First-principles data

## ZnHgSe2 (P3m1), under biaxial strain of +1.6% in the (10-10) plane, other dimensions fixed
TPSS results
energy relative to the unstrained cell: 2.043 meV/atom
mean in-plane stress, positive in tension: 1.728 GPa

## HZO (HfZrO4) (Pc), +0.75% [001] uniaxial strain
PBEsol results
energy relative to the unstrained cell: 0.305 meV/atom
uniaxial stress, positive in tension: 1.452 GPa

## molybdenum ditelluride (MoTe2), 2D sheet, uniaxial strain ε_xx = +2.4%, x ∥ shortest lattice vector
PBEsol results
energy relative to the unstrained cell: 4.829 meV/atom
uniaxial stress, positive in tension: 1.870 N/m

## AlIn2PAs2 (Imm2), +1.5% shear deformation between [010] and [001]
rev-vdW-DF2 results
energy relative to the unstrained cell: 0.750 meV/atom
shear stress: 0.611 GPa

## Zn2Na2SiSe (P4mm), (001) in-plane biaxial strain of +1.5%
PET-OMAD-S (machine-learned potential) results
energy relative to the unstrained cell: 2.059 meV/atom
mean in-plane stress, positive in tension: 1.035 GPa

## h-boron nitride, (0001) in-plane biaxial strain of -4.5%
r2SCAN+rVV10 results
energy relative to the unstrained cell: 143.5 meV/atom
mean in-plane stress, positive in tension: -64.10 GPa

## NbTa2N3 (R32), (10-10) in-plane biaxial strain of -1.6%
r2SCAN results
energy relative to the unstrained cell: 14.31 meV/atom
mean in-plane stress, positive in tension: -13.42 GPa

## MoWN2 (Pmm2), (010) in-plane biaxial strain of +4.5%
r2SCAN results
remark: doubtful: it includes the strain energy of another functional's geometry
energy relative to the unstrained cell: 95.47 meV/atom

## SnRbCsI6 (F-43m), under biaxial strain of +1.5% in the (111) plane, other dimensions fixed
PET-OMat-S (machine-learned potential) results
energy relative to the unstrained cell: 1.070 meV/atom
mean in-plane stress, positive in tension: 0.208 GPa

## GaLi3K2O4 (P2_1/c), under biaxial strain of +1.6% in the (001) plane, other dimensions fixed
PBE results
energy relative to the unstrained cell: 1.949 meV/atom
mean in-plane stress, positive in tension: 1.780 GPa

## ZrTi2CrC4 (C2/m), +0.5% biaxial strain in the (001) plane
PET-OMat-S (machine-learned potential) results
energy relative to the unstrained cell: 0.751 meV/atom
mean in-plane stress, positive in tension: 2.296 GPa

## B2 MnNi (Pm-3m), -3% [111] uniaxial strain
MEAM (force field) results
energy relative to the unstrained cell: 8.126 meV/atom
uniaxial stress, positive in tension: -7.604 GPa

## NaSbSeTe, 2D sheet, uniaxial strain ε_xx = +1.2%, x ∥ shortest lattice vector
PBEsol results
energy relative to the unstrained cell: 0.650 meV/atom
uniaxial stress, positive in tension: 0.850 N/m

## AlSc2Y3N6 (P3m1), under biaxial strain of -3% in the (0001) plane, other dimensions fixed
MACE-MPA-0 (machine-learned potential) results
energy relative to the unstrained cell: 34.29 meV/atom
mean in-plane stress, positive in tension: -15.28 GPa

## CdCl2, sheet, +3% uniaxial strain in its plane, at right angles to a shortest lattice vector, other dimensions held
LDA results
energy relative to the unstrained cell: 3.522 meV/atom
uniaxial stress, positive in tension: 0.889 N/m

## MgZn2O3 (Cmc21), +1.6% uniaxial strain along [010]
rigid-ion Morse (force field) results
energy relative to the unstrained cell: 0.890 meV/atom
uniaxial stress, positive in tension: 1.546 GPa